{"formula": "triclinic Ba₂LaRuO₆", "sg": "P-1", "case": "biaxially strained by -0.5% in the (100) plane", "xc": "rev-vdW-DF2", "remark": "not the ground state; doubtful: the gap is so narrow that the bands may be crossed or inverted", "calculated band gap E_g [eV]": 0.10}
{"formula": "monoclinic Li₂Tl₂STe₃", "sg": "C2", "xc": "HSE", "calculated band gap E_g [eV]": 1.29}